PBEsol+D3(BJ) gives cubic Mg2Ge(1 1 1) surface (7.4 Å film) an E_vac − E_CBM of 2.14 eV.

DFT (PBEsol) predicts that HfSnSeS3 in C2/m has a theoretical energy gap of 0.00 eV.